First-principles data

Compound, Symmetry, Case, Functional, Remark, Result
WTaS₃Te, Cm, "two-dimensional crystal, 2-layer slab", HSE06+D3(BJ), -, average DOS within approximately ±0.2 eV of the Fermi level 0.370 states/eV per atom
AuPd₃Cr(1 1 0) slab, C2/c, thickness t = 8.6 Å, r2SCAN+rVV10, not the ground state, average DOS within approximately ±0.2 eV of the Fermi level 0.857 states/eV per atom; spin polarisation of the electronic states near the Fermi level 60.46 %; max. atomic spin moment ms 3.743 Bohr magnetons
RbWCl6, R-3m, "(11-20) surface, 4.7 Å film", r²SCAN, -, average DOS within approximately ±0.2 eV of the Fermi level 1.648 states/eV per atom
Ag₂MgCa₃, P4/mmm, -, HSE, -, average DOS within approximately ±0.2 eV of the Fermi level 0.686 states/eV per atom
CoFe₄Mn, P3m1, -, r²SCAN, -, average DOS within approximately ±0.2 eV of the Fermi level 1.205 states/eV per atom; G_VRH 183.4 GPa; modulus of elasticity (Hill average) 460.7 GPa; elastic constant C11 570.3 GPa; elastic constant C12 202.7 GPa; elastic constant C13 164.2 GPa
Sr3MgIn2, P4/mmm, "(110) surface, 8.6 Å film", HSE, -, average DOS within approximately ±0.2 eV of the Fermi level 0.819 states/eV per atom
FeHf₄(1 0 0) slab, I4/m, thickness t = 11.5 Å, r2SCAN+rVV10, -, average DOS within approximately ±0.2 eV of the Fermi level 0.965 states/eV per atom; spin polarisation of the electronic states near the Fermi level -3.76 %; max. atomic spin moment ms 1.346 Bohr magnetons
Y₂SbTe(1 1 0) slab, P4/mmm, thickness t = 12.2 Å, r²SCAN, doubtful, average DOS within approximately ±0.2 eV of the Fermi level 0.330 states/eV per atom
CaVGe3, P63/mmc, "(10-10) surface, 21.3 Å film", GAM, -, average DOS within approximately ±0.2 eV of the Fermi level 0.401 states/eV per atom
TaZrC₂(1 0 0) slab, P4/nmm, thickness t = 8.0 Å, HSE, -, average DOS within approximately ±0.2 eV of the Fermi level 0.217 states/eV per atom
Sn₄In₂NiSc₂, Cmmm, -, r2SCAN+rVV10, -, average DOS within approximately ±0.2 eV of the Fermi level 0.499 states/eV per atom
Pd₂Sc₃, P4/mmm, -, r²SCAN, -, average DOS within approximately ±0.2 eV of the Fermi level 1.016 states/eV per atom
Sr₂P(0 0 1) slab, Fd3̄m, thickness t = 12.5 Å, r2SCAN+SOC, -, average DOS within approximately ±0.2 eV of the Fermi level 0.469 states/eV per atom
IrCo, P-6m2, -, DFT-LDA, -, average DOS within approximately ±0.2 eV of the Fermi level 1.532 states/eV per atom; mean Fermi velocity ⟨vF⟩ 3.002 10⁵ m/s; spin polarisation of the electronic states near the Fermi level 16.26 %; max. atomic spin moment ms 1.372 Bohr magnetons
Sc8Ta, I4/mmm, "(001) surface, 6.7 Å film", GGA-PBEsol, -, average DOS within approximately ±0.2 eV of the Fermi level 2.035 states/eV per atom
CrMoCN, P-3m1, "(11-20) surface, 4.1 Å film", r²SCAN, -, average DOS within approximately ±0.2 eV of the Fermi level 0.720 states/eV per atom
GaRhSb(1 1 0) slab, F4̄3m, thickness t = 4.3 Å, r²SCAN, -, average DOS within approximately ±0.2 eV of the Fermi level 0.626 states/eV per atom
Cr₂Sr₃O₈(1 0 0) slab, C2, thickness t = 12.9 Å, SOGGA, -, average DOS within approximately ±0.2 eV of the Fermi level 0.569 states/eV per atom; spin polarisation of the electronic states near the Fermi level 99.86 %; max. atomic spin moment ms 1.185 Bohr magnetons
AlW, -, "(001) slab, thickness ≈ 12 Å, indexed as {100} in the underlying cubic cell", r²SCAN, -, average DOS within approximately ±0.2 eV of the Fermi level 0.114 states/eV per atom
YPd2Zn4, P42/mnm, "(100) surface, 7.3 Å film", TASK, doubtful, average DOS within approximately ±0.2 eV of the Fermi level 0.498 states/eV per atom
GaIn₄Te₃Se₂, R3m, -, HSE, doubtful, average DOS within approximately ±0.2 eV of the Fermi level 0.331 states/eV per atom
PtTa₂(1 1 0) slab, I4/mmm, thickness t = 9.9 Å, r²SCAN, -, average DOS within approximately ±0.2 eV of the Fermi level 1.018 states/eV per atom
AlCoY₂, P4/mmm, -, PBEsol+SOC, -, average DOS within approximately ±0.2 eV of the Fermi level 0.515 states/eV per atom; max. atomic spin moment ms 0.997 Bohr magnetons; maximum magnitude of the site-projected orbital moment 0.067 Bohr magnetons
MoV₃, Cmcm, -, GGA-PBEsol, -, average DOS within approximately ±0.2 eV of the Fermi level 1.307 states/eV per atom
Pd₃W, -, "(100) slab, t_film ≈ 9 Å, surface ∥ parent {0001}_hex, Ni replacing the outermost Pd", GGA-PBEsol, -, average DOS within approximately ±0.2 eV of the Fermi level 0.933 states/eV per atom
K2VBr6, Fm-3m, "(111) surface, 17.6 Å film", r2SCAN+D3(BJ)-ATM, "doubtful: the run may have ended in a false, metastable or unconverged electronic or spin state", average DOS within approximately ±0.2 eV of the Fermi level 0.524 states/eV per atom; spin polarisation of the electronic states near the Fermi level 99.71 %
Zn₃AuCa, I4mm, -, HSE03, -, average DOS within approximately ±0.2 eV of the Fermi level 0.409 states/eV per atom
Sn₄CuAu₂(0 0 1) slab, C2/m, thickness t = 17.6 Å, r²SCAN, -, average DOS within approximately ±0.2 eV of the Fermi level 0.372 states/eV per atom
Ru₂SrGeAs(1 0 0) slab, I4mm, thickness t = 4.2 Å, GGA-PBEsol, -, average DOS within approximately ±0.2 eV of the Fermi level 1.079 states/eV per atom
SnSr₂Sb₂(1 0 0) slab, P4/mbm, thickness t = 4.1 Å, MS-B86bl, -, average DOS within approximately ±0.2 eV of the Fermi level 1.281 states/eV per atom
Au₂LaCa₂, -, "(101) slab, thickness ≈ 8 Å, indices referred to the ordered cell, Ba substituted for the outermost Ca", rMS-RPBEl, -, average DOS within approximately ±0.2 eV of the Fermi level 0.873 states/eV per atom
Ca3La2, R-3m, "(11-20) surface, 7.5 Å film", HSE, -, average DOS within approximately ±0.2 eV of the Fermi level 1.025 states/eV per atom